DFT results

When an aluminum adatom on platinum (100) is calculated with transition-state theory on RPBE with r²SCAN+rVV10's prefactor (remark: the same calculation in r2SCAN+rVV10 missed its lab check on barriers), the rate per path of hopping in the easiest direction (25 °C) is 3e-09 s⁻¹, the rate per path of hopping in the easiest direction (100 °C) is 6.1e-05 s⁻¹, the rate per path of hopping in the easiest direction (250 °C) is 5.0 s⁻¹ and the rate per path of hopping in the easiest direction (400 °C) is 2700 s⁻¹.

We ran transition-state theory on PBEsol on a single Hf adatom on Rh(110) (remark: the same calculation in r2SCAN+rVV10 missed its lab check on barriers; the adatom is metastable, as it's lower once it enters or rearranges the surface) and found that its rate per path of hopping in the easiest direction (25 °C) is 9.7e+06 s⁻¹, its rate per path of hopping in the easiest direction (100 °C) is 1e+08 s⁻¹, its rate per path of hopping in the easiest direction (250 °C) is 1.5e+09 s⁻¹ and its rate per path of hopping in the easiest direction (400 °C) is 6.6e+09 s⁻¹.

When a germanium adatom on zirconium (0001) is calculated with transition-state theory on RPBE with PBEsol's prefactor (remark: the same calculation in r2SCAN+rVV10 missed its lab check on barriers; the program warned about an electronic state; the slab's magnetism may be an artefact), the rate per path of hopping in the easiest direction (25 °C) is 7.7e+10 s⁻¹ and the rate per path of hopping in the easiest direction (100 °C) is 1.6e+11 s⁻¹.

We ran transition-state theory on RPBE with r²SCAN+rVV10's prefactor on a lone Cu adatom on the Si-alloyed Al(111) surface, with Si in 25% of top-layer sites (remark: not checked against measurements; the adatom is metastable, as it's lower once it enters or rearranges the surface; it's partly embedded in the top layer; the added element's arrangement is assumed) and found that its rate per path of hopping in the easiest direction (25 °C) is 6.1e+06 s⁻¹, its rate per path of hopping in the easiest direction (100 °C) is 9.2e+07 s⁻¹, its rate per path of hopping in the easiest direction (250 °C) is 2e+09 s⁻¹ and its rate per path of hopping in the easiest direction (400 °C) is 1.1e+10 s⁻¹.

When a chlorine adatom on gold (111) is calculated with transition-state theory on r²SCAN+rVV10 (remark: this method missed its lab check on barriers; only a scale, as the barrier is under 3 kT), the rate per path of hopping in the easiest direction (25 °C) is 2.4e+11 s⁻¹, the rate per path of hopping in the easiest direction (100 °C) is 3.7e+11 s⁻¹, the rate per path of hopping in the easiest direction (250 °C) is 6e+11 s⁻¹ and the rate per path of hopping in the easiest direction (400 °C) is 7.9e+11 s⁻¹.

We ran transition-state theory on r²SCAN+rVV10 on a zirconium adatom on tantalum (100) (remark: this method missed its lab check on barriers; functionals disagree on its spin) and found that its rate per path of hopping in the easiest direction (25 °C) is 2600 s⁻¹, its rate per path of hopping in the easiest direction (100 °C) is 170000 s⁻¹, its rate per path of hopping in the easiest direction (250 °C) is 1.9e+07 s⁻¹ and its rate per path of hopping in the easiest direction (400 °C) is 2.7e+08 s⁻¹.

We ran transition-state theory on RPBE with r²SCAN+rVV10's prefactor on a single W adatom on a coherently strained Ta bilayer on a substrate of Mo(110) (remark: not checked against measurements; the added element's arrangement is assumed) and found that its rate per path of hopping in the easiest direction (25 °C) is 44 s⁻¹, its rate per path of hopping in the easiest direction (100 °C) is 6000 s⁻¹, its rate per path of hopping in the easiest direction (250 °C) is 1.6e+06 s⁻¹ and its rate per path of hopping in the easiest direction (400 °C) is 3.7e+07 s⁻¹.

When a lone Co adatom on the W-alloyed Cu(100) surface, with W in 25% of top-layer sites is calculated with transition-state theory on PBEsol (remark: not checked against measurements; a lower site may have been missed; the adatom is metastable, as it's lower once it enters or rearranges the surface; the adatom is partly embedded, or the surface buckles under it; the added element's arrangement is assumed), the rate per path of hopping in the easiest direction (25 °C) is 56 s⁻¹, the rate per path of hopping in the easiest direction (100 °C) is 8600 s⁻¹, the rate per path of hopping in the easiest direction (250 °C) is 2.6e+06 s⁻¹ and the rate per path of hopping in the easiest direction (400 °C) is 6.3e+07 s⁻¹.

We ran transition-state theory on RPBE with r²SCAN+rVV10's prefactor on one Al adatom on strained Ru(0001) (εxx = εyy = +1.5%) (remark: not checked against measurements) and found that its rate per path of hopping in the easiest direction (25 °C) is 2.2e+09 s⁻¹, its rate per path of hopping in the easiest direction (100 °C) is 9.9e+09 s⁻¹, its rate per path of hopping in the easiest direction (250 °C) is 5.5e+10 s⁻¹ and its rate per path of hopping in the easiest direction (400 °C) is 1.4e+11 s⁻¹.

When one Co adatom on strained Ti(0001) (εxx = εyy = +1.5%) is calculated with transition-state theory on RPBE with PBEsol's prefactor (remark: not checked against measurements; the adatom is metastable, as it's lower once it enters or rearranges the surface; functionals disagree on its spin), the rate per path of hopping in the easiest direction (25 °C) is 6.9e+08 s⁻¹, the rate per path of hopping in the easiest direction (100 °C) is 3.8e+09 s⁻¹, the rate per path of hopping in the easiest direction (250 °C) is 2.6e+10 s⁻¹ and the rate per path of hopping in the easiest direction (400 °C) is 7.5e+10 s⁻¹.

We ran transition-state theory on r²SCAN+rVV10 on a zirconium adatom on iridium (100) (remark: this method missed its lab check on barriers) and found that its rate per path of hopping in the easiest direction (25 °C) is 1.6e-06 s⁻¹, its rate per path of hopping in the easiest direction (100 °C) is 0.0073 s⁻¹, its rate per path of hopping in the easiest direction (250 °C) is 110 s⁻¹ and its rate per path of hopping in the easiest direction (400 °C) is 22000 s⁻¹.

When a single Pd adatom on TiN(111) with 1 ML of O occupying the sites of the next N layer is calculated with transition-state theory on r²SCAN+rVV10 (remark: this method missed its lab check on barriers; an idealized termination), the rate per path of hopping in the easiest direction (25 °C) is 6.8e+09 s⁻¹ and the rate per path of hopping in the easiest direction (100 °C) is 1.8e+10 s⁻¹.